Calculated properties

- sulvanite copper niobium sulfide: r²SCAN+rVV10 shear modulus 29 GPa, Young's modulus 71 GPa
- Ni7B3 (space group P63mc, #186): r²SCAN shear modulus 74 GPa, Young's modulus 202 GPa